Calculated properties

With DFT-PBEsol, we obtain for MgCdS2 [#160] (uniaxial strain ε = +0.5% along [0001]) (remark: without LO-TO splitting) a top optical phonon of 333 cm⁻¹. With SevenNet-0 (machine-learned potential), we obtain for NbRhPtAg [I-4m2] (remark: without LO-TO splitting) a top optical phonon of 166 cm⁻¹.